Si3C2Ge [I-4m2], (100) surface, 4.9 Å film
functional: PBE
N(E) within ~0.2 eV of EF: 0.342 states/eV per atom

trigonal Be2MgAs2 [No. 164]
functional: PBEsol
average volume per atom: 15.7 Å³/atom

triclinic Zr4Hf4C3N5 [No. 1], neutral missing Zr atom (site 2 of 4), relative to the pure elements, supercell of 32 atoms
functional: PBEsol
ΔEf: 4.93 eV

rhombohedral AgLaF4 [No. 166], neutral missing Ag atom, relative to the pure elements, supercell of 24 atoms
functional: SevenNet-l3i5 (machine-learned potential)
ΔEf: 0.73 eV